Computed values

Q: What does HSE06 give for ordered BeSn0.5Ge0.5P0.5As1.5 (P1) (external pressure of 0.5 GPa)?
A: The volume per atom is 20.1 A^3/atom.